Calculated properties

At the r2SCAN level, Ni₃Rh (space group P6₃/mmc, #194) shows a cell volume per atom of 11.5 A^3/atom.
According to r2SCAN, FeNi₈ (space group I4/mmm, #139) has a largest atomic magnetic moment of 3.11 Bohr magnetons, a magnetic polarization J of 1.05 T, a magnitude of the spin polarization at the Fermi level of 58 % and a ferromagnetic stabilization energy relative to the lowest competing magnetic order of 57 meV per magnetic atom.